Simulation summary

The (110) facet of B2 IrAl (d_slab = 6.3 Å) was studied in PBE (remark: doubtful: it includes the strain energy of another functional's geometry), where its surface energy equals 2.0 J/m².
Within PBEsol, the (100) facet of RbKS3 (space group Cmc21) (d_slab = 11.0 Å) is found to have a surface energy of 0.3 J/m².
Within revPBE, the (110) surface of PtNiGeSi (space group P4mm) (9.5 Å film) (remark: doubtful: it includes the strain energy of another functional's geometry) is found to have a surface energy of 0.6 J/m².
The (110) facet of HfTaC2 (space group P4/mmm) (d_slab = 9.0 Å) was studied in LDA, where its surface energy equals 2.0 J/m².
Within r²SCAN+rVV10, the (111) facet of Ru2P (space group Fm-3m) (d_slab = 6.3 Å) (remark: doubtful: it includes the strain energy of another functional's geometry) is found to have a surface energy of 2.2 J/m².
Within PBE, the (010) facet of ordered Sc0.4In0.4Al0.2N (space group Imm2) (d_slab = 9.1 Å) is found to have a surface energy of 0.9 J/m².
Within PBE, the (0001) surface of Sr3GaN3 (space group P63/m) (13.4 Å film) (remark: doubtful: it includes the strain energy of another functional's geometry) is found to have a surface energy of 0.5 J/m².
Within WC, the (110) surface of SiSe2 (space group I-42d) (8.5 Å film) (remark: doubtful: it includes the strain energy of another functional's geometry) is found to have a surface energy of 0.6 J/m².